Simulation summary

DFT (r2SCAN) run on Sr2FeCuSn4 (Amm2) finished: n(Fe 3d) per atom summed over filled states = 6.7, normalized first moment of the occupied Fe 3d projected density of states about EF = -2.62 eV, n(Cu 3d) per atom summed over filled states = 9.8, normalized first moment of the occupied Cu 3d projected density of states about EF = -3.21 eV, n(Sn 5s) per atom summed over filled states = 1.5, normalized first moment of the occupied Sn 5s projected density of states about EF = -7.45 eV
r2SCAN+rVV10 run on ZrNbTe4 (C2/m) finished: n(Te 5p) per atom summed over filled states = 4.2, normalized first moment of the occupied Te 5p projected density of states about EF = -2.99 eV
DFT (r2SCAN) run on Pd2GeO6 (Pnnm) finished: n(Pd 4d) per atom summed over filled states = 7.9, occupied Pd 4d band center relative to the valence band maximum = -4.08 eV, n(Ge 4s) per atom summed over filled states = 0.6, occupied Ge 4s band center relative to the valence band maximum = -7.86 eV, n(Ge 4p) per atom summed over filled states = 0.9, occupied Ge 4p band center relative to the valence band maximum = -5.33 eV
DFT (r2SCAN) run on BaCuGaF6 (C2) finished: n(Ga 4p) per atom summed over filled states = 0.6, occupied Ga 4p band center relative to the valence band maximum = -7.30 eV, n(F 2p) per atom summed over filled states = 5.6, occupied F 2p band center relative to the valence band maximum = -5.96 eV
DFT (r2SCAN) run on VPd4Pt4 (I4/mmm) finished: n(V 3d) per atom summed over filled states = 3.7, normalized first moment of the occupied V 3d projected density of states about EF = -2.69 eV, n(Pd 4d) per atom summed over filled states = 9.2, normalized first moment of the occupied Pd 4d projected density of states about EF = -3.00 eV, n(Pt 5d) per atom summed over filled states = 8.9, normalized first moment of the occupied Pt 5d projected density of states about EF = -3.50 eV
DFT (r2SCAN) run on Ba3CuRu2O9 (P21/m) finished: n(O 2p) per atom summed over filled states = 5.1, occupied O 2p band center relative to the valence band maximum = -2.93 eV
DFT (r2SCAN) run on LaTiS3 (Pnma) finished: n(La 5d) per atom summed over filled states = 1.8, n(La 4f) per atom summed over filled states = 0.2, occupied La 4f band center relative to the valence band maximum = -2.70 eV, n(Ti 3d) per atom summed over filled states = 2.7, occupied Ti 3d band center relative to the valence band maximum = -2.82 eV, n(S 3p) per atom summed over filled states = 4.6
DFT (r2SCAN) run on La6Ru2Ir (C2/m) finished: n(Ir 5d) per atom summed over filled states = 8.0, normalized first moment of the occupied Ir 5d projected density of states about EF = -2.59 eV
DFT (r2SCAN) run on In2Zr3OF12 (R-3m) finished: n(O 2p) per atom summed over filled states = 4.9, occupied O 2p band center relative to the valence band maximum = -3.58 eV, n(F 2p) per atom summed over filled states = 5.6, occupied F 2p band center relative to the valence band maximum = -4.85 eV
r2SCAN+rVV10 run on C15H18O4 (P21) finished: n(C 2p) per atom summed over filled states = 2.8, occupied C 2p band center relative to the valence band maximum = -4.55 eV, n(H 1s) per atom summed over filled states = 0.7, occupied H 1s band center relative to the valence band maximum = -4.97 eV, n(O 2p) per atom summed over filled states = 4.5, occupied O 2p band center relative to the valence band maximum = -3.87 eV
r2SCAN+rVV10 run on C12H12CdN10O2 (P21/c) finished: n(Cd 4d) per atom summed over filled states = 10, occupied Cd 4d band center relative to the valence band maximum = -5.92 eV, n(C 2p) per atom summed over filled states = 2.8, occupied C 2p band center relative to the valence band maximum = -4.69 eV, n(O 2p) per atom summed over filled states = 5.1, occupied O 2p band center relative to the valence band maximum = -3.44 eV
DFT (r2SCAN) run on CaAu8In2 (C2/m) finished: n(Au 5d) per atom summed over filled states = 9.7, normalized first moment of the occupied Au 5d projected density of states about EF = -4.69 eV, n(In 5s) per atom summed over filled states = 1.3, normalized first moment of the occupied In 5s projected density of states about EF = -6.08 eV, n(In 5p) per atom summed over filled states = 2.4, normalized first moment of the occupied In 5p projected density of states about EF = -4.28 eV